1. Cu₂PtSc₃O₆ [P3̄m1]: r2SCAN formation energy per atom -2.5 eV/atom
2. Sm₂MnN₂ [I4/mmm], double counting: following, bands: r2scan, kelvin: 600: r2SCAN+DMFT at 600 K relative change in resistivity for a tenfold reduction in the assumed scattering rate 40 %, S²σ (paramagnetic, DMFT, T = 600 K) 2.1 μW/(cm K²), paramagnetic DMFT electronic thermal conductivity at 600 K 9.7 W/(m K)
3. Pd5Te4 [Pmm2]: r2SCAN rigidity modulus 14 GPa, Young's modulus of elasticity 38 GPa
4. K₂Co₂(SO₄)₃ [P2₁]: r2SCAN+U (remark: the magnetic order is undecided) net magnetization 0.0 μB per atom
5. KCaVO4 [P21/c], temperature: 300: HSE06 lattice thermal conductivity along the most conductive direction at 300 K from the Boltzmann transport equation with HSE06 0.93 W/(m K), average lattice thermal conductivity without isotope scattering at 300 K from the Boltzmann transport equation using HSE06 0.82 W/(m K), 4ph share of the total scattering rate of heat-carrying phonons at 300 K (HSE06 phonon BTE) 42.2 %, phonon mean free path at which the normalized cumulative κ_L reaches 0.5 (BTE with HSE06, T = 300 K) 5.5 nm, HSE06 lattice thermal conductivity in the a direction at 300 K from the phonon BTE 0.89 W/(m K), lattice thermal conductivity κ_b at 300 K from HSE06 BTE calculations 0.76 W/(m K)
6. AlTi₄N₃ [P6₃/mmc]: linear response in r2SCAN EPC constant λ 0.12
7. InAlP₂ [P4̄m2]: r2SCAN+rVV10 rigidity modulus 41 GPa, Young's modulus of elasticity 106 GPa
8. CuTe₅ [C2/m]: r2SCAN, intrinsic part, bands filled at 300 K SHC for spin along the spin-current direction (r2SCAN) 387 ħ/e S/cm, σ_SH (r2SCAN) 74 ħ/e S/cm
9. HfNb₅InSb [Pmm2]: PBEsol volume per atom 19 Å³/atom
10. ZnPdO₃(103̄) surface [C2/m]: r2SCAN+rVV10 (remark: may be polar) specific surface energy 0.8 J/m^2
11. HgIn₄P₅ [I4̄]: r2SCAN+rVV10 formation energy per atom -0.2 eV/atom
12. Ir₂Ga₂Si(0001) surface [P3̄m1]: PBEsol specific surface energy 1.3 J/m^2